First-principles data

According to HSE06@PBE, Ba3P6N8O6 (P-3) has a calculated min. direct gap of 6.068 eV.
According to DFT (PBE), Ba3HfTi2O9 (P4mm, no. 99) (-1% uniaxial deformation along [001]) has a mean ε_trans of 0.250 %.
According to DFT (PBEsol), titanium(IV) oxide (P4_2/nmc, no. 137) (at 8 GPa) has a wavenumber of the lowest-lying optical phonon at the Brillouin zone centre (negative if imaginary) of -116.9 cm⁻¹.
At the PBE+D4 level, KAlSTe (Pmm2, no. 25) (at 3 GPa) shows a calculated E_gap of 0.00 eV.
According to PET-OMat-S (machine-learned potential), ordered Cd0.5Hg0.25Zn0.25S (P3m1, no. 156) (P3m1-type order, 20% pairs of dissimilar atoms) has an energy relative to the P3m1 ordering with 40% unlike pairs of -1.166 meV atom⁻¹.
At the HSE06@PBE level, In2GeHfO7 (Cm, no. 8) (biaxial ε_∥ = +1.5%, (001) plane) shows a calculated E_gap of 4.05 eV.
According to DFT (PBEsol), B1 lithium chloride (biaxial ε_∥ = +0.8%, (110) plane) has a calculated E_gap of 6.27 eV. Measurements on unstrained LiCl (NaCl structure, Fm-3m) find a band gap of 9.4 eV.
At the PET-OMAD-S (machine-learned potential) level, ScGaSb2 (P3m1) (remark: without LO-TO splitting) shows a highest optical phonon frequency at Γ of 240 cm⁻¹.